First-principles data

(110)-oriented titanium orthosilicate surface (space group F-43m, cubic), outermost layer O, subsurface TiSiO2, from the bulk band edges by DFT (r2SCAN) -> E_vac − E_VBM 9.32 eV